Simulation summary

Sr7Nb6O21 (R-3) | r²SCAN | first-neighbor distance r(Nb–O): 1.86 angstrom | first-neighbor distance r(Sr–O): 2.56 angstrom
cubic perovskite SrFeO3 (Pm-3m) | r2SCAN+U | first-neighbor distance r(Fe–O): 1.92 angstrom | first-neighbor distance r(Sr–O): 2.72 angstrom
Ba₄CaCu₃O₉ (No. 223) | r²SCAN | first-neighbor distance r(Cu–O): 1.78 angstrom | first-neighbor distance r(Ca–O): 2.24 angstrom | first-neighbor distance r(Ba–O): 2.85 angstrom
CsFe₂S₃ (No. 63) | r2SCAN+rVV10 | first-neighbor distance r(Fe–S): 2.21 angstrom | first-neighbor distance r(Cs–S): 3.58 angstrom